Q: What does r2SCAN meta-GGA give for Th4Fe3H22 (space group P-43m)?
A: The rigidity modulus is 40.4 GPa and the modulus of elasticity in tension is 105 GPa.

Task: estimate the r2SCAN meta-GGA result for rhombohedral ordered Ba₃V₂Se₀.₅S₇.₅ (space group R3c, rhombohedral).
Answer: rigidity modulus 10 GPa and modulus of elasticity in tension 27 GPa

Q: What does r²SCAN+rVV10 give for SrPbS2 (space group P4/mmm)?
A: The rigidity modulus is 32 GPa and the modulus of elasticity in tension is 81 GPa.

Task: estimate the r²SCAN+rVV10 result for MoB2S4 (space group P63/mmc).
Answer: rigidity modulus 45 GPa and modulus of elasticity in tension 107 GPa

Q: What does r²SCAN+rVV10 give for orthorhombic ZnSnN2 (space group Pna21)?
A: The rigidity modulus is 69 GPa and the modulus of elasticity in tension is 181 GPa.

Task: estimate the r²SCAN+rVV10 result for PH4Br (space group P4/nmm).
Answer: rigidity modulus 12 GPa and modulus of elasticity in tension 30 GPa

Task: estimate the DFT (PBEsol) result for cubic Au4 Be3 (space group Im-3m, cubic).
Answer: rigidity modulus 41 GPa and modulus of elasticity in tension 113 GPa

Task: estimate the r²SCAN+rVV10 result for rock-salt SnAs (space group Fm-3m).
Answer: rigidity modulus 44 GPa and modulus of elasticity in tension 110 GPa

Task: estimate the r²SCAN+D4 result for rhombohedral As1 Ge1 Si2 (space group R-3m, rhombohedral).
Answer: rigidity modulus 34 GPa and modulus of elasticity in tension 81 GPa

Task: estimate the r²SCAN+rVV10 result for monoclinic Hf2 O3 Se1 (space group P2₁, monoclinic).
Answer: rigidity modulus 49 GPa and modulus of elasticity in tension 131 GPa

Task: estimate the r²SCAN+rVV10 result for BiCuTe2 (space group Pnma).
Answer: rigidity modulus 19 GPa and modulus of elasticity in tension 50 GPa

Task: estimate the r2SCAN meta-GGA result for orthorhombic Ba2 O7 Zn5 (space group Cmc2₁, orthorhombic).
Answer: rigidity modulus 39 GPa and modulus of elasticity in tension 103 GPa

Q: What does r²SCAN+rVV10 give for cubic Na3 Sb1 Te3 (space group P2₁3, cubic)?
A: The rigidity modulus is 10 GPa and the modulus of elasticity in tension is 25 GPa.

Q: What does r2SCAN meta-GGA give for hexagonal B4 Ca1 Ta1 (space group P6/mmm, hexagonal)?
A: The rigidity modulus is 197 GPa and the modulus of elasticity in tension is 445 GPa.

Q: What does r2SCAN meta-GGA give for YSb3Te7Se2 (space group C2221)?
A: The rigidity modulus is 14 GPa and the modulus of elasticity in tension is 35 GPa.

Q: What does r2SCAN meta-GGA give for Hf2(BO4)(PO4) (space group I-4m2)?
A: The rigidity modulus is 120 GPa and the modulus of elasticity in tension is 307 GPa.